- Si0.5Ge0.5(100) fully covered by OH–Si–Ge–H dimers, with the adsorbates on alternating sides of the row, etch step (*GeH)(*Si)2Si(OH) + HBr(g) → (*GeH)(*Si)2SiBr + H2O(g) (HBr replacing OH), target Si bound before the step to O at 1.66 Å, Ge at 2.47 Å and two Si neighbours at 2.35 and 2.36 Å, 1.66 Å bond severed, in-plane cell area 1.22 nm²: r2SCAN+rVV10 (remark: one random arrangement of the alloy) transition-state shift in the cell's outward dipole moment, referenced to the surface before the step -0.12 e Å, Hirshfeld charge of the reacting Si in the TS 0.14 e, Hirshfeld charge of the reacting O in the TS -0.15 e, Hirshfeld charge of the reacting Br in the TS -0.21 e, Hirshfeld charge of the reacting H in the TS 0.14 e, outward surface dipole change per cell from before to after the step, with any gas-phase product removed -0.14 e Å
- (La, Na) co-doped SrTiO3 perovskite (1 La and 1 Na on Sr sites per 4 f.u.), most stable configuration found, fully relaxed, P1 symmetry, pseudocubic a ≤ b ≤ c, clamped single-domain values at 0 K: r2SCAN+rVV10 with PBEsol's Born charges and ε∞ (remark: this method missed its lab check; functionals disagree on how polar it is; the soft mode is very sensitive to the pseudopotentials; the cell is polar, so this may be a frozen ferroelectric's response; its symmetry isn't settled; its force constants are noisier than usual; omits the quantum motion that keeps real SrTiO3 non-polar) change in polarization on applying 1 MV/cm along the softer of the ±b directions 20.29 μC/cm2, ESD at 1 MV/cm along b (softer bias polarity) 5.90 J/cm³
- wurtzite GaN (P63mc), complex of a beryllium-on-gallium substitution and a fluorine-on-nitrogen substitution (BeGa–FN), lowest-energy configuration for each charge state: r2SCAN (remark: one charge would lose its carrier to a band; not checked against measurements) charge-state transition level (+/−) referenced to the VBM 2.48 eV, pressure derivative of the (+1/-1) level position above the valence-band maximum -3 meV/GPa, pressure derivative of the (+1/-1) level depth below the conduction-band minimum 39 meV/GPa
- hydroxylated m-HfO2(-111) with 2.3 terminal and 2.3 bridging OH per nm², reaction O-H* + SiH3Me → O-SiH2Me* + H2 (first ligand exchange), in-plane supercell area of 1.31 nm²: r2SCAN+rVV10 Δμ_z per cell (z outward, surface after the step minus surface before, any gaseous product removed) 0.05 e Å